DFT results

Formula; Symmetry; Functional; Cell volume per atom [Å³/atom]
Pd₄Pt₃V; No. 71; DFT-r2SCAN; 15